DFT results

| formula | space group | system | functional | remark | result |
|---|---|---|---|---|---|
| TiNbCo$_4$ intermetallic | F$\bar{4}$3m | - | PBEsol | - | N(E) within ~0.4 eV of E$_F$ 1.447 states/eV per atom; electron spin polarization in an energy window around E$_F$ -6.01 %; maximum local spin moment 0.258 Bohr magnetons |
| IrPt$_{12}$Ga$_3$ intermetallic | P4/mmm | - | BEEF-vdW | - | N(E) within ~0.4 eV of E$_F$ 0.859 states/eV per atom |
| La$_4$GeAsSe$_2$ | Imma | Imma-ordered, unlike-pair fraction 46% | r2SCAN | - | N(E) within ~0.4 eV of E$_F$ 0.307 states/eV per atom; E − E(P2/m ordering) -0.032 meV atom⁻¹ |
| Ba$_3$Ag$_3$Cd$_2$InGe$_6$ | F222 | strained +1.12% in shear between [010] and [100] | PBEsol | - | N(E) within ~0.4 eV of E$_F$ 0.267 states/eV per atom; strain energy per atom 0.392 meV atom⁻¹; shear stress component 0.482 GPa |
| ScIn$_2$SiS$_2$ | C2/c | 1 GPa | SOGGA11 | - | N(E) within ~0.4 eV of E$_F$ 0.338 states/eV per atom |
| TaVNi$_{12}$Ga$_2$ intermetallic | I4/mmm | - | PBEsol | doubtful: the average over energy may be far from the value at the Fermi level itself, and can even change the other way | N(E) within ~0.4 eV of E$_F$ 0.570 states/eV per atom |
| Ir$_2$Rh$_4$Al$_3$Cd$_3$ intermetallic | Pmmm | - | HSE06 | - | N(E) within ~0.4 eV of E$_F$ 0.250 states/eV per atom |
| Ti$_4$GeSe$_{10}$ | P$\bar{3}$m1 | - | rev-vdW-DF2 | - | N(E) within ~0.4 eV of E$_F$ 0.371 states/eV per atom |
| NiPtCu$_{12}$ intermetallic | P$\bar{1}$ | - | r2SCAN+rVV10 | - | N(E) within ~0.4 eV of E$_F$ 0.404 states/eV per atom |
| Cu$_4$As$_6$N$_{12}$O | I$\bar{4}$3m | 6 GPa | PBEsol | - | N(E) within ~0.4 eV of E$_F$ 0.541 states/eV per atom; electron spin polarization in an energy window around E$_F$ -10.72 %; maximum local spin moment 0.194 Bohr magnetons |
| TaPt3Se8 | C2/m | at 8 GPa | HSE06+D3(BJ) | - | N(E) within ~0.4 eV of E$_F$ 0.250 states/eV per atom |
| Y3Pt3Sn | Cmcm | - | r2SCAN | doubtful: it relaxed to a cell whose proportions differ from the given one's by over 8% | N(E) within ~0.4 eV of E$_F$ 0.574 states/eV per atom |
| chromium manganese selenide Cr$_3$MnSe$_8$ | R$\bar{3}$m | - | rev-vdW-DF2+SOC | - | N(E) within ~0.4 eV of E$_F$ 0.560 states/eV per atom; maximum local spin moment 2.950 Bohr magnetons; maximum absolute local orbital moment 0.033 Bohr magnetons |
| Nb$_4$Mo$_8$IrRh$_3$ intermetallic | Cm | (001)-plane biaxial strain: +3% | PBEsol | - | N(E) within ~0.4 eV of E$_F$ 1.119 states/eV per atom; strain energy per atom 42.68 meV atom⁻¹; avg. in-plane stress (+ = tension) 13.79 GPa |
| V2C | Pnma | - | PBEsol | - | N(E) within ~0.4 eV of E$_F$ 0.588 states/eV per atom |
| Ti$_5$Pb$_3$ intermetallic | P6$_3$/mcm | - | vdW-DF | - | N(E) within ~0.4 eV of E$_F$ 1.062 states/eV per atom |
| Ca8Zn6AlCd | Cmmm | - | r2SCAN | - | N(E) within ~0.4 eV of E$_F$ 0.609 states/eV per atom |
| cadmium tin mercury telluride Cd$_2$SnHg$_3$Te$_6$ | Cm | - | r2SCAN | - | N(E) within ~0.4 eV of E$_F$ 0.317 states/eV per atom |
| Co$_7$Ni$_5$ intermetallic | Pmm2 | - | PBEsol | - | N(E) within ~0.4 eV of E$_F$ 1.137 states/eV per atom; electron spin polarization in an energy window around E$_F$ -62.60 %; maximum local spin moment 1.700 Bohr magnetons |
| hafnium cadmium carbide Hf$_3$CdC$_2$ | P6$_3$/mmc | (11$\bar{2}$0)-plane biaxial strain: +1.6% | r2SCAN | - | N(E) within ~0.4 eV of E$_F$ 0.331 states/eV per atom; strain energy per atom 7.813 meV atom⁻¹; avg. in-plane stress (+ = tension) 4.783 GPa |
| L12 LuGa$_3$ | - | lattice parameters set to UGa$_3$ values | r2SCAN | - | N(E) within ~0.4 eV of E$_F$ 0.389 states/eV per atom; ω$_{max}$(Γ) of the simulation cell 173.8 cm-1 |
| Zr3GeP | P-1 | - | BEEF-vdW | - | N(E) within ~0.4 eV of E$_F$ 0.589 states/eV per atom |
| YBa2Ag3O6 | P4/mmm | at 8 GPa | r2SCAN-L | - | N(E) within ~0.4 eV of E$_F$ 0.107 states/eV per atom |
| Sn$_2$Cd$_6$Se$_6$TeS | Imm2 | lattice parameters set to Sn$_2$Ge$_6$Se$_6$TeS values | r2SCAN | - | N(E) within ~0.4 eV of E$_F$ 0.131 states/eV per atom |